When a neutral In vacancy (12-fold site) in ScAuIn5 in P4/mmm (relative to the pure elements, supercell of 28 atoms) is calculated with mBEEF (remark: doubtful: it includes the strain energy of another functional's geometry), the defect formation energy is 0.17 eV.